Simulation summary

[LDA] MgZr6Bi2 (P31m), Mg_Zr⁰ center (12-fold site), 27-atom cell, from the pure elements (remark: doubtful: it includes the strain energy of another functional's geometry): formation energy = 0.27 eV